Computed values

With r²SCAN, we obtain for monoclinic HfTaSi2O8 [C2/m, No. 12] ((100) in-plane biaxial strain of -2.25%) (remark: doubtful) an electronic density of states near the Fermi level (within about 0.4 eV) of 0.076 states/eV per atom. Calculations on monoclinic In5GaSb6 [C2/m, No. 12] (P = 1 GPa) with rSCAN (remark: doubtful) yield an electronic density of states near the Fermi level (within about 0.4 eV) of 0.506 states/eV per atom. Calculations on spinel ZnNi2O4 ((111) in-plane biaxial strain of +2%) with vdW-DF2 yield an electronic density of states near the Fermi level (within about 0.4 eV) of 0.492 states/eV per atom, a spin polarization ratio near the Fermi energy of 93.53 % and a maximum site-projected spin moment of 0.917 μB. Calculations on monoclinic TiSn3Se8 [P2/m, No. 10] (biaxially strained by +2.25% in the (100) plane, cell otherwise fixed) with vdW-DF2 (remark: doubtful: it relaxed to a cell whose proportions differ from the given one's by over 8%) yield an electronic density of states near the Fermi level (within about 0.4 eV) of 0.686 states/eV per atom, an E_strain of 7.872 meV/atom and a mean biaxial stress (tension positive) of 1.844 GPa. Measurements on unstrained Fe (fcc, Fm-3m) find an ordered moment of 0.7 μB (for Fe, metastable fcc phase). With GGA-PBE, we obtain for tetragonal iron [I4/mmm, No. 139] (+4.5% shear, axes [100] and [001]) an electronic density of states near the Fermi level (within about 0.4 eV) of 1.290 states/eV per atom, a maximum site-projected spin moment of 1.587 μB, an E_strain of 10.97 meV/atom and a shear component of the stress tensor of 7.354 GPa. With AM05, we obtain for tetragonal CaMgW2Se8 [I-4, No. 82] an electronic density of states near the Fermi level (within about 0.4 eV) of 0.194 states/eV per atom. Calculations on monoclinic ordered W0.75Mo0.25Se0.5Te1.5 [Pm, No. 6] ((001) in-plane biaxial strain of -4.5%) with SCAN yield an electronic density of states near the Fermi level (within about 0.4 eV) of 0.258 states/eV per atom. With GGA-PBEsol, we obtain for cubic MnFeTi4O8 [F-43m, No. 216] an electronic density of states near the Fermi level (within about 0.4 eV) of 0.631 states/eV per atom, a spin polarization ratio near the Fermi energy of -39.12 % and a maximum site-projected spin moment of 4.165 μB. Calculations on CrFeNi2 [Pmmm] with AM05 yield an electronic density of states near the Fermi level (within about 0.4 eV) of 1.128 states/eV per atom and a maximum site-projected spin moment of 2.448 μB. Calculations on monoclinic In3Cu5O4 [C2/m, No. 12] (P = 5 GPa) with RPBE+D3 yield an electronic density of states near the Fermi level (within about 0.4 eV) of 0.146 states/eV per atom. When MnTe (NiAs type, P63/mmc) is measured, the ordered moment is 5 μB (for Mn). With GGA-PBE, we obtain for alpha-manganese telluride [P6_3/mmc, No. 194] (magnetic ordering: ferromagnetic) an electronic density of states near the Fermi level (within about 0.4 eV) of 0.760 states/eV per atom, a spin polarization ratio near the Fermi energy of -14.91 % and a maximum site-projected spin moment of 3.803 μB. Calculations on hexagonal NbAl5 [P6_322, No. 182] with AM05 (remark: doubtful: the average over energy may be far from the value at the Fermi level itself, and can even change the other way) yield an electronic density of states near the Fermi level (within about 0.4 eV) of 0.500 states/eV per atom. With GGA-PBE, we obtain for trigonal Pb2Si6C5Ge3 [P3m1, No. 156] (remark: doubtful: the average over energy may be far from the value at the Fermi level itself, and can even change the other way) an electronic density of states near the Fermi level (within about 0.4 eV) of 0.264 states/eV per atom. Calculations on trigonal PbSi3C3Sn [P3m1, No. 156] (+3% strain along [11-20], no Poisson relaxation) with DFT-LDA (remark: doubtful: the cells may differ in a second way, such as a distortion that only some of them made, so their differences needn't come from the stated change) yield an electronic density of states near the Fermi level (within about 0.4 eV) of 0.215 states/eV per atom. Calculations on tetragonal PdNi2Si3 [P4mm, No. 99] with GGA-PBEsol yield an electronic density of states near the Fermi level (within about 0.4 eV) of 0.275 states/eV per atom. With WC, we obtain for monoclinic ordered NiGe0.125Si0.875 [Cm, No. 8] an electronic density of states near the Fermi level (within about 0.4 eV) of 0.280 states/eV per atom.